formula  symmetry  theory  result
monoclinic Au3 Ni1 Sn6  P2_1/c, #14  r2SCAN  V/N 22.4 Å^3/atom
triclinic C15H9BrN6O8  P-1, #2  r2SCAN+rVV10  N 2p orbital occupancy per atom 2.2; occupied N 2p band centre relative to the VBM -7.91 eV; Br 4p orbital occupancy per atom 5.7; occupied Br 4p band centre relative to the VBM -0.10 eV
monoclinic C16H14N2OS2  C2, #5  r2SCAN+rVV10  average Bader charge of C 0.14 e; average Bader charge of H 0.07 e; average Bader charge of O -1.18 e; average Bader charge of N -1.26 e; average Bader charge of S 0.19 e
orthorhombic Ge7 Re3  Cmcm, #63  r2SCAN  average volume of rhenium atoms by Bader partitioning 17.4 Å3; average volume of germanium atoms by Bader partitioning 15.6 Å3